Pd$_2$Au$_5$AgHg in Cm, #8 | LDA (remark: doubtful: it includes the strain energy of another functional's geometry) | energy of mixing from Pd2Au5Ag2 and Pd2Au5Hg2 in the C2/m structure: -2.321 meV/atom